Simulation summary

With r²SCAN, we obtain for B6As (R-3m) a volume of 9.2 Å³ per atom.
With r²SCAN+D4, we obtain for the (0001) facet of Sb$_{4}$S$_{3}$ (No. 166) a surface energy of 0.15 J/m².
Calculations on Sc$_{2}$AgZn$_{16}$ (No. 160) with r²SCAN yield a density of 7.21 g/cm³, an energy above competing phases of 2 meV/atom, a cohesive energy of 2.01 eV/atom and a states at Fermi level of 0.29 per eV per atom.
With r²SCAN, we obtain for MnPdAs (No. 216) a shear modulus of 14 GPa and a Young's modulus of 40 GPa.
With r²SCAN, we obtain for hexagonal ErFe2Co3 (P6/mmm, no. 191) a volume of 13.9 Å³ per atom.
Calculations on the (110) facet of K$_{2}$CdTe$_{2}$ (No. 72) with r²SCAN+rVV10 yield a surface energy of 0.29 J/m².
Calculations on Sr$_{2}$Ga$_{2}$O$_{5}$ (No. 61) with r²SCAN yield an electronic permittivity by r2SCAN of 3.42.
Calculations on the (201) surface of CdIn2Br4 (Pbam) with r²SCAN yield a surface energy of 0.12 J/m².
With rev-vdW-DF2, we obtain for SnSb$_{2}$Te$_{4}$ (No. 166) an energy of formation of -0.17 eV per atom. In experiments on it, the formation enthalpy is -140.4 kJ/mol, or -0.2079 eV/atom (298 K, EMF).
Calculations on Ba$_{2}$CuS$_{3}$ (No. 62) with r²SCAN (remark: the magnetic order is undecided) yield a net moment of 0.00 μB per atom.
Calculations on the (110) facet of antiperovskite Tb$_{3}$AlC with r²SCAN yield a work function of 2.32 eV.
Calculations on ErNi4Ge (Cmmm) with r²SCAN (remark: 4f moments left out) yield a net moment of 0.00 μB per atom.
Calculations on the (001) facet of Zr$_{3}$ZnN (No. 63) with RPA, on RPBE's structures yield an adsorption energy of CO in the RPA of -2.49 eV.
With r²SCAN+rVV10, we obtain for SnB$_{2}$S$_{4}$ (No. 66) a net moment of 0.00 μB per atom.
With r²SCAN, we obtain for the (110) facet of CuAlSnS$_{4}$ (No. 91) an ionization potential of 5.53 eV.
Calculations on kesterite-type Cu$_{2}$ZnGeTe$_{4}$ with HSE yield a net moment of 0.00 μB per atom.
Calculations on a Br interstitial (Br$_\text{i}$) in IrSi$_{64}$ (No. 166) with r²SCAN (remark: with the framework broken) yield a binding energy of one added Br atom of -1.77 eV.
Calculations on the (0001) surface of InTaS2 (P-6m2) with r²SCAN+rVV10 yield a surface energy of 0.22 J/m².
With r²SCAN+rVV10, we obtain for the (110) surface of chalcopyrite LiInTe2 (I-42d) an ionization potential of 5.85 eV.
Calculations on Ti$_{3}$SnC (No. 127) (spin polarization neglected) with r²SCAN yield a volume of 15.1 Å³ per atom.
With r²SCAN, we obtain for ScIn$_{17}$Al$_{6}$O$_{36}$ (No. 1) an energy of formation of -2.28 eV per atom.
Calculations on Cd$_{15}$PdO$_{8}$Te$_{8}$ (No. 5) with r²SCAN yield an energy of formation of -0.73 eV per atom.
Calculations on the (013) facet of Sr$_{2}$MgCu$_{2}$ (No. 71) with r²SCAN+rVV10 yield a work function of 3.01 eV.
Calculations on the (11$\bar{2}$0) facet of Hf$_{3}$MnFe$_{8}$ (No. 156) with r²SCAN yield a surface energy of 2.51 J/m².